Calculated properties

With G0W0@ωB97X-D3(BJ)//ωB97X-D3(BJ), we obtain for gaseous ZnMePh (name: methyl(phenyl)zinc) (remark: not checked against measurements) an ionization energy of occupied level 2, counted from the highest, degenerate levels grouped of 9.5 eV, an ionization energy of occupied level 3, counted from the highest, degenerate levels grouped of 11.2 eV, an ionization energy of occupied level 4, counted from the highest, degenerate levels grouped of 11.9 eV, an ionization energy of occupied level 5, counted from the highest, degenerate levels grouped of 12.4 eV, an ionization energy of occupied level 6, counted from the highest, degenerate levels grouped of 13.4 eV and an ionization energy of occupied level 7, counted from the highest, degenerate levels grouped of 13.5 eV.

With G0W0@ωB97X-D3(BJ)//ωB97X-D3(BJ), we obtain for gaseous MgEt(NH2) (name: amido(ethyl)magnesium) (remark: not checked against measurements) an ionization energy of occupied level 2, counted from the highest, degenerate levels grouped of 8.9 eV, an ionization energy of occupied level 3, counted from the highest, degenerate levels grouped of 12.1 eV, an ionization energy of occupied level 4, counted from the highest, degenerate levels grouped of 12.4 eV, an ionization energy of occupied level 5, counted from the highest, degenerate levels grouped of 12.4 eV, an ionization energy of occupied level 6, counted from the highest, degenerate levels grouped of 14.2 eV and an ionization energy of occupied level 7, counted from the highest, degenerate levels grouped of 14.8 eV.

Calculations on gaseous SbH2(NH2) (name: amidodihydridoantimony) with G0W0@ωB97X-D3(BJ)//ωB97X-D3(BJ) (remark: not checked against measurements) yield an ionization energy of occupied level 2, counted from the highest, degenerate levels grouped of 9.9 eV, an ionization energy of occupied level 3, counted from the highest, degenerate levels grouped of 12.3 eV, an ionization energy of occupied level 4, counted from the highest, degenerate levels grouped of 13.4 eV, an ionization energy of occupied level 5, counted from the highest, degenerate levels grouped of 16.4 eV, an ionization energy of occupied level 6, counted from the highest, degenerate levels grouped of 18.4 eV and an ionization energy of occupied level 7, counted from the highest, degenerate levels grouped of 26.5 eV.

With G0W0@ωB97X-D3(BJ)//ωB97X-D3(BJ), we obtain for gaseous SnH2Br2 (name: dibromodihydridotin) (remark: not checked against measurements) an ionization energy of occupied level 2, counted from the highest, degenerate levels grouped of 11.1 eV, an ionization energy of occupied level 3, counted from the highest, degenerate levels grouped of 12.5 eV, an ionization energy of occupied level 4, counted from the highest, degenerate levels grouped of 12.7 eV, an ionization energy of occupied level 5, counted from the highest, degenerate levels grouped of 13.3 eV, an ionization energy of occupied level 6, counted from the highest, degenerate levels grouped of 17.5 eV and an ionization energy of occupied level 7, counted from the highest, degenerate levels grouped of 24.2 eV.

Calculations on gaseous GaCl3(PH3) (name: trichloro(phosphine)gallium) with G0W0@ωB97X-D3(BJ)//ωB97X-D3(BJ) (remark: not checked against measurements) yield an ionization energy of occupied level 2, counted from the highest, degenerate levels grouped of 11.6 eV, an ionization energy of occupied level 3, counted from the highest, degenerate levels grouped of 13.0 eV, an ionization energy of occupied level 4, counted from the highest, degenerate levels grouped of 13.2 eV, an ionization energy of occupied level 5, counted from the highest, degenerate levels grouped of 16.0 eV, an ionization energy of occupied level 6, counted from the highest, degenerate levels grouped of 16.0 eV and an ionization energy of occupied level 7, counted from the highest, degenerate levels grouped of 23.1 eV.

With G0W0@ωB97X-D3(BJ)//ωB97X-D3(BJ), we obtain for gaseous GaCl2(OPh) (name: dichloro(phenoxo)gallium) (remark: not checked against measurements) an ionization energy of occupied level 2, counted from the highest, degenerate levels grouped of 9.4 eV, an ionization energy of occupied level 3, counted from the highest, degenerate levels grouped of 11.5 eV, an ionization energy of occupied level 4, counted from the highest, degenerate levels grouped of 12.2 eV, an ionization energy of occupied level 5, counted from the highest, degenerate levels grouped of 12.3 eV, an ionization energy of occupied level 6, counted from the highest, degenerate levels grouped of 12.4 eV and an ionization energy of occupied level 7, counted from the highest, degenerate levels grouped of 12.7 eV.

With G0W0@ωB97X-D3(BJ)//ωB97X-D3(BJ), we obtain for gaseous GaH3(NHMe2) (name: (dimethylamine)trihydridogallium) (remark: not checked against measurements) an ionization energy of occupied level 2, counted from the highest, degenerate levels grouped of 11.1 eV, an ionization energy of occupied level 3, counted from the highest, degenerate levels grouped of 14.2 eV, an ionization energy of occupied level 4, counted from the highest, degenerate levels grouped of 14.3 eV, an ionization energy of occupied level 5, counted from the highest, degenerate levels grouped of 14.5 eV, an ionization energy of occupied level 6, counted from the highest, degenerate levels grouped of 15.0 eV and an ionization energy of occupied level 7, counted from the highest, degenerate levels grouped of 16.3 eV.

Calculations on gaseous AlF2(NH2) (name: amidodifluoroaluminium) with G0W0@ωB97X-D3(BJ)//ωB97X-D3(BJ) (remark: not checked against measurements) yield an ionization energy of occupied level 2, counted from the highest, degenerate levels grouped of 14.8 eV, an ionization energy of occupied level 3, counted from the highest, degenerate levels grouped of 15.1 eV, an ionization energy of occupied level 4, counted from the highest, degenerate levels grouped of 15.6 eV, an ionization energy of occupied level 5, counted from the highest, degenerate levels grouped of 15.8 eV, an ionization energy of occupied level 6, counted from the highest, degenerate levels grouped of 16.2 eV and an ionization energy of occupied level 7, counted from the highest, degenerate levels grouped of 17.3 eV.

Calculations on gaseous SnHCl3 (name: trichlorohydridotin) with G0W0@ωB97X-D3(BJ)//ωB97X-D3(BJ) (remark: not checked against measurements) yield an ionization energy of occupied level 2, counted from the highest, degenerate levels grouped of 12.6 eV, an ionization energy of occupied level 3, counted from the highest, degenerate levels grouped of 14.0 eV, an ionization energy of occupied level 4, counted from the highest, degenerate levels grouped of 14.2 eV, an ionization energy of occupied level 5, counted from the highest, degenerate levels grouped of 17.7 eV, an ionization energy of occupied level 6, counted from the highest, degenerate levels grouped of 25.1 eV and an ionization energy of occupied level 7, counted from the highest, degenerate levels grouped of 26.0 eV.

Calculations on gaseous GaMe2(CF3) (name: dimethyl(trifluoromethyl)gallium) with G0W0@ωB97X-D3(BJ)//ωB97X-D3(BJ) (remark: not checked against measurements) yield an ionization energy of occupied level 2, counted from the highest, degenerate levels grouped of 10.7 eV, an ionization energy of occupied level 3, counted from the highest, degenerate levels grouped of 14.3 eV, an ionization energy of occupied level 4, counted from the highest, degenerate levels grouped of 14.4 eV, an ionization energy of occupied level 5, counted from the highest, degenerate levels grouped of 14.6 eV, an ionization energy of occupied level 6, counted from the highest, degenerate levels grouped of 15.1 eV and an ionization energy of occupied level 7, counted from the highest, degenerate levels grouped of 16.2 eV.

Calculations on gaseous AlMe2F (name: fluorodimethylaluminium) with G0W0@ωB97X-D3(BJ)//ωB97X-D3(BJ) (remark: not checked against measurements) yield an ionization energy of occupied level 2, counted from the highest, degenerate levels grouped of 12.5 eV, an ionization energy of occupied level 3, counted from the highest, degenerate levels grouped of 14.0 eV, an ionization energy of occupied level 4, counted from the highest, degenerate levels grouped of 14.2 eV, an ionization energy of occupied level 5, counted from the highest, degenerate levels grouped of 14.2 eV, an ionization energy of occupied level 6, counted from the highest, degenerate levels grouped of 14.6 eV and an ionization energy of occupied level 7, counted from the highest, degenerate levels grouped of 14.7 eV.

Calculations on gaseous SnH2(OH)2 (name: dihydridodihydroxotin) with G0W0@ωB97X-D3(BJ)//ωB97X-D3(BJ) (remark: not checked against measurements) yield an ionization energy of occupied level 2, counted from the highest, degenerate levels grouped of 11.6 eV, an ionization energy of occupied level 3, counted from the highest, degenerate levels grouped of 11.9 eV, an ionization energy of occupied level 4, counted from the highest, degenerate levels grouped of 12.9 eV, an ionization energy of occupied level 5, counted from the highest, degenerate levels grouped of 13.1 eV, an ionization energy of occupied level 6, counted from the highest, degenerate levels grouped of 14.9 eV and an ionization energy of occupied level 7, counted from the highest, degenerate levels grouped of 16.5 eV.